crystal, system, theory, remark, lowest-energy charge state over the entire Si0.75Ge0.25 bandgap [e]
Ge on Si's site near the interface of pseudomorphic Si0.75Ge0.25 on Si(001), "3.4 Å deep on the Si side of interface 1, 4 Si bonds at the site", r2SCAN, one site in one model; shallow levels aren't counted, 0.00
"interstitial O near the SiO2/Si0.75Ge0.25(110) interface, with the Si0.75Ge0.25 strained to Si", "0.6 Å into the Si0.75Ge0.25 from interface 1, bonded to 2 Si at charge 0", TASK, one site in one model; shallow levels aren't counted, 0.00